When a Re_Fe center (6-fold site) in cubic iron(II,III) oxide (16.7% Re) is calculated with LDA+SOC (remark: doubtful), the density of states N(E) averaged over approximately EF ± 0.4 eV is 0.887 states/eV per atom, the total spin magnetic moment of the cell is 19.06 μB, the largest local magnetic moment (spin contribution) is 3.535 μB and the maximum absolute local orbital moment is 0.108 μB.
When Cu6InSi (space group Pmm2) is calculated with r²SCAN+D3(BJ)-ATM, the density of states N(E) averaged over approximately EF ± 0.4 eV is 0.275 states/eV per atom.
We ran vdW-DF2 on a Pb_Sb center in Ti4AuSbN2 (space group P-6m2) (1 in 4) and found that its density of states N(E) averaged over approximately EF ± 0.4 eV is 0.753 states/eV per atom.
We ran r²SCAN on a V_Al^{0} center (next to 3 Al, 12 Co and 1 Ti) in TiWCo8Al2 (space group P3m1) (36-atom cell) and found that its density of states N(E) averaged over approximately EF ± 0.4 eV is 0.939 states/eV per atom, its spin polarisation of the electronic states near the Fermi level is -37.75 %, its total spin magnetic moment of the cell is 38.63 μB and its largest local magnetic moment (spin contribution) is 1.813 μB.
When a Na_Ir center in IrSn2 (space group Fm-3m) (1 in 8) is calculated with r²SCAN, the density of states N(E) averaged over approximately EF ± 0.4 eV is 0.345 states/eV per atom.
When a Pd_Pt center in skutterudite BaPt4Ge12 (1 in 8) is calculated with HISS, the density of states N(E) averaged over approximately EF ± 0.4 eV is 0.394 states/eV per atom.
When TaRh (space group Pmma) is calculated with HSE, the density of states N(E) averaged over approximately EF ± 0.4 eV is 0.651 states/eV per atom.
We ran HSE03 on a Co_Pd center (3-fold site) in Sr2Pd4As3 (space group I-4m2) (1 in 20) and found that its density of states N(E) averaged over approximately EF ± 0.4 eV is 0.330 states/eV per atom.